Simulation summary

Mo$_2$PtS$_6$ [C2/m], pressure: 6 GPa
functional: r2SCAN+D3(BJ)
volume per atom: 17.2 Å^3/atom

Pb$_2$CuWO$_6$ [C2/m]
functional: TASK
maximum local spin moment: 0.706 Bohr magnetons

Re$_3$Al$_5$ [Cmmm], lattice fixed to that of Mn$_3$Al$_5$
functional: PBEsol
near-Fermi-level density of states (DOS, window half-width ≈ 0.4 eV): 0.722 states/eV per atom

WAs$_2$ [Pa-3]
functional: PBEsol
near-Fermi-level density of states (DOS, window half-width ≈ 0.4 eV): 1.274 states/eV per atom
total energy with respect to the C2/m structure: 698.8 meV/atom

Pt4CoCuAl6 [I4/mmm], -0.5% biaxial strain in the (001) plane
functional: TASK
near-Fermi-level density of states (DOS, window half-width ≈ 0.4 eV): 0.305 states/eV per atom

Au2InPd7Sn2 [Cm]
functional: HSE06
remark: doubtful: it includes the strain energy of another functional's geometry
ΔH$_f$: -0.48 eV atom⁻¹

Au$_2$TaSe [R-3m]
functional: PBEsol
elastic stiffness c13: 135.0 GPa
elastic stiffness c33: 173.9 GPa
elastic stiffness c44: 59.32 GPa
ν$_H$: 0.398
longitudinal acoustic velocity (polycrystalline average): 3.330 km s⁻¹
v$_t$ (polycrystal): 1.372 km s⁻¹

Ta$_4$Mo$_3$ [C2/m], +1% biaxial strain in (001), no Poisson relaxation
functional: r2SCAN
near-Fermi-level density of states (DOS, window half-width ≈ 0.2 eV): 0.709 states/eV per atom
E$_{strain}$: 5.290 meV/atom
average in-plane stress (σ$_{xx}$ + σ$_{yy}$)/2 (tensile > 0): 5.043 GPa

Sc$_4$Ag$_2$CuAl [R-3m]
functional: HSE03
near-Fermi-level density of states (DOS, window half-width ≈ 0.2 eV): 0.649 states/eV per atom
ν$_H$: 0.294
longitudinal acoustic velocity (polycrystalline average): 5.144 km s⁻¹
v$_t$ (polycrystal): 2.776 km s⁻¹
θ$_D$^el: 342.9 K

BaCuMnTe$_3$ [P2$_1$/m]
functional: PBEsol
total magnetic moment per atom: 0.67 Bohr magnetons per atom

NbPt$_2$Se$_5$Te [P3m1]
functional: PBEsol
near-Fermi-level density of states (DOS, window half-width ≈ 0.2 eV): 0.378 states/eV per atom

Ti$_2$W$_2$SSe$_7$ [P3m1]
functional: SCAN
near-Fermi-level density of states (DOS, window half-width ≈ 0.4 eV): 0.259 states/eV per atom

thiospinel NiCo$_2$S$_4$, (001)-plane biaxial strain: -2%
functional: PET-MAD-S 1.6 (machine-learned potential)
volume per atom: 14.0 Å^3/atom

PdIn2Br4Cl2 [I4/mmm]
functional: PBEsol
volume per atom: 26.5 Å^3/atom

WMoSi$_4$C$_6$ [P3m1]
functional: r2SCAN
unit-cell edge length a: 3.096 Å
unit-cell parameter c: 16.18 Å
ρ$_{calc}$: 5.739 g/cm^3
mean nearest-neighbor separation: 1.909 Å

Nb4Mn3Fe [Pmmm]
functional: PBEsol
unit-cell edge length a: 3.032 Å
b-axis length: 4.278 Å
unit-cell parameter c: 8.532 Å
ρ$_{calc}$: 8.888 g/cm^3
mean nearest-neighbor separation: 2.612 Å
minimum distance from Mn to its nearest neighbors: 2.608 Å